DFT results

Zr2CSe [#166], neutral antisite selenium on the carbon sublattice, 28-atom cell by DFT-PBEsol => density of states within about 0.4 eV of the Fermi level 0.418 states/eV per atom
Ca2CuAl7 [#99], neutral calcium-site vacancy (next to 12 Al and 4 Cu), 40-atom cell by PBE+D4 => density of states within about 0.4 eV of the Fermi level 0.299 states/eV per atom
WSi3C4 [#215] by DFT (r2SCAN) => density of states within about 0.4 eV of the Fermi level 0.493 states/eV per atom
Ag6InSn [#123], under +3% of biaxial strain in the (001) plane by DFT-PBEsol (remark: doubtful) => density of states within about 0.4 eV of the Fermi level 0.260 states/eV per atom
CuPt-ordered Ga2AsSb [#160], selenium replacing arsenic, 1 in 7 by PBE+D3(BJ) => density of states within about 0.4 eV of the Fermi level 0.115 states/eV per atom
La2MnSb4 [#115] by DFT-PBEsol => density of states within about 0.4 eV of the Fermi level 0.473 states/eV per atom, largest spin moment on one atom 3.173 μB
Ti2HfVGe4Si4 [#21] by DFT-PBE => density of states within about 0.4 eV of the Fermi level 0.344 states/eV per atom, energy of mixing from TiVGe2Si2 and TiHfGe2Si2 in the F222 structure -2.620 meV/atom
PtAuSn2 [P-3m1], Al substituting for Sn, 1 in 18 by DFT (r2SCAN) => density of states within about 0.4 eV of the Fermi level 0.388 states/eV per atom
TaNb2N3 [#187], neutral niobium-site vacancy, 24-atom cell by DFT-PBE => density of states within about 0.4 eV of the Fermi level 0.306 states/eV per atom
WSiC2 [#160], neutral carbon-site vacancy (3-fold site), 28-atom cell by DFT-PBEsol => density of states within about 0.4 eV of the Fermi level 0.333 states/eV per atom
InW [#221] by rSCAN => density of states within about 0.4 eV of the Fermi level 0.948 states/eV per atom, Drude plasma energy (mean over directions) 6.426 eV, resistivity times mean free path, ρλ (mean over directions) 7.346 10⁻¹⁶ Ω m²
YInN2 [#123], zirconium replacing indium, 1 in 8 by DFT-PBE => density of states within about 0.4 eV of the Fermi level 0.080 states/eV per atom
Re3MoO12 [P4/mmm], neutral Re interstitial, 32-atom cell by r²SCAN+rVV10 (remark: doubtful) => density of states within about 0.4 eV of the Fermi level 0.230 states/eV per atom
HfZrTi2N4 [I-4m2] by DFT-PBEsol => density of states within about 0.4 eV of the Fermi level 0.394 states/eV per atom
Hf2MoSiC4 [P3m1], B substituting for C (next to 1 Hf and 3 Mo), 1 in 16 by DFT-PBE => density of states within about 0.4 eV of the Fermi level 0.284 states/eV per atom
rock-salt HfC by rev-vdW-DF2 => density of states within about 0.4 eV of the Fermi level 0.139 states/eV per atom